| compound | symmetry | case | theory | remark | result |
|---|---|---|---|---|---|
| α-As2Te3 | - | Pd interstitial defect | DD-RSH-CAM | a lower state may be missing; a further charge may be stable; a charge may not be stable; this method missed its lab check | maximum stable charge state 1 e; lowest stable net charge 0.00 e |
| the reaction HI* → H* + I* on Ru(0001) precovered with 0.6 cymene per nm² | - | 1.59 nm² cell, cymene: p-cymene | optB88-vdW//rev-vdW-DF2 | the same calculation in rev-vdW-DF2 missed its lab check on clean surfaces' barriers; an adsorbed state may be short-lived; the path may rise further; only an estimate, as no saddle converged | ETS − EIS, with the adsorbed reactant as initial state 0.17 eV |
| pristine (-111) facet of m-ZrO2 | - | surface Zr atom (bonded to 6 O, and to N of the adsorbate; 1.1 Å below the adsorbate-free surface's top heavy atom; one of 4 alike) beside the adsorbed product of the step Hf(NMe2)3* → Hf(NMe2)2* + NMe2* (earlier: Hf(NMe2)4 dissociates at its bond to NMe2), surface coverage 0.75 nm⁻² | r2SCAN ΔSCF on r2SCAN+rVV10 geometries | its lab check passed, but had no case like this; its calibration, in a metal, may not carry over; the product may have lower forms; less sure for a transition metal in a compound | binding energy Eb of the zirconium 3d5/2 level with respect to the vacuum level of the surface without adsorbates (calibrated to one measured line) 186.59 eV |
| MoO2Cl2* → MoO2Cl* + Cl* step on Si-terminated Mo3Si(110) at a N(CH3)2 precoverage of 3.7 nm⁻² | - | surface cell area 1.35 nm² | r2SCAN+rVV10//rev-vdW-DF2 | the same calculation in rev-vdW-DF2 missed its lab check on clean surfaces' barriers; the layer rearranges into a higher form than its reference, and a lower one may exist; the search may have missed a lower arrangement of the layer | ETS − EIS, with the adsorbed reactant as initial state 0.66 eV; ETS relative to the gas-phase reactant -2.40 eV; coverage-induced shift of the transition-state energy from its clean-surface value, both relative to the gas phase 0.49 eV |
| pseudomorphic Re on bare cubic TaN(100) | - | - | r2SCAN+rVV10 | this method missed its lab check on wetting; depends on the slab's thickness, as the crystal is unstable; includes a change of the substrate itself; a soft, vacancy-free slab, unlike the real crystal | film growth energy per atom for monolayer 2, referenced to the relaxed bulk metal -0.55 eV |
| C on O's site near the interface of amorphous SiO2 on β-Ga2O3(-201) | - | 3.2 Å into β-Ga2O3 from interface 1 | TASK | one site in one model; one charge is only metastable; includes a wider rearrangement of the stack; an unsure charge correction; the same calculation in HSE06 missed its lab check | charge transition level (CTL) +5/+4 with the β-Ga2O3 VBM set to zero -0.12 eV |
| the aqueous cleavage of the Si-Si bond of SiF3-SiH2CH3 (a cluster model of carbon-doped silicon) by F⁻ | - | 3 further explicit waters, etchant at 1 mol/L, associative path | ωB97M-V/SMD//B3LYP-D4 | this method missed its lab check | electronic energy of the first intermediate (adduct) relative to the separated reactants -87.3 kJ/mol; TS2 electronic energy referenced to the free reactants (Si-O bond-forming step) -69.0 kJ/mol; ΔEel(separated reactants → adduct IM2) -75.7 kJ/mol; electronic energy of the third transition state relative to the separated reactants (Si-Si breaks and H transfer) 19.4 kJ/mol; electronic energy of the product complex relative to the isolated reactants -202.0 kJ/mol |
| wurtzite GaN | P63mc | S on N's site next to Sn on Ga's site, net spin 0 μB at charge +2 and 1 μB at charge +1, in a metastable form at charge +2 | HSE06 hybrid DFT | the pair isn't bound at some charges; from an extrapolated curve; such values missed their lab check | relaxation energy in charge state +1, from the equilibrium geometry of charge state +2 0.67 eV; SHR in charge state +1, from the geometry of charge state +2 24 |
| elementary step CHC(O)CC(O)O* + * → CHC(O)CCO* + O* on Ir(100) | - | - | harmonic transition-state theory on RPBE//rev-vdW-DF2 | - | decadic logarithm of the forward rate coefficient in s⁻¹ at 200 °C 6.9; decadic logarithm of the forward rate coefficient in s⁻¹ at 300 °C 8.0; decadic logarithm of the forward rate coefficient in s⁻¹ at 400 °C 8.7; log10 of the reverse rate constant in s⁻¹ at 300 °C, per site at unit coverages 9.8 |
| Ge(100)-(2×1), with one OH and one H on each dimer, and every OH on the same side of the row | - | band of the antisymmetric Hf-N stretch of N bonded to two C and Hf (mixed with the N-C stretch of CH2 bonded to C and N; rock of CH3 bonded to N; one mode per cell) at the reacting site after the step O-H* + Hf(NEtMe)4 → O-Hf(NEtMe)3* + HNEtMe, 1.3 nm² cell | DFT (PBEsol) | the product may have lower forms | average length of the stretching bonds 2.052 Å |
| α-cristobalite SiO2(101) with 4.9 single silanols per nm² | - | band of the bend of OH bonded to Hf and Si (one mode per cell) at the reacting site before the step O-HfCl3* + HCOOH → O-HfCl2(O2CH)* + HCl (earlier: HfCl4 binds at O-H and loses Cl as HCl), 1.6 nm² cell | rev-vdW-DF2 | such values missed their lab check in r2SCAN+rVV10 | harmonic frequency 1124 cm-1 |
| amorphous ZrO2 on amorphous Al2O3 | - | O atom (bonded to 4 Zr at 2.11 to 2.36 Å; 2.2 Å from the defect's centre; 5.9 Å into the amorphous ZrO2 from the interface) at an O vacancy (charge +1; spin moment 1 μB; 5.6 Å into the amorphous ZrO2 from the interface) in a stack | HSE06 ΔSCF | atoms' shifts narrowly missed their lab check; one small model of the interface; the mean of any spin-split line; includes a wider rearrangement of the stack | EB − ⟨EB⟩ for O 1s (average taken inside the amorphous ZrO2 without the defect) 0.57 eV |